r2SCAN gives a P atom occupying a Se lattice site (P_Se) in Ag3NO3Se [R3c] (on 1 of 4 sublattice sites) (remark: doubtful) a substitution energy of -5.26 eV.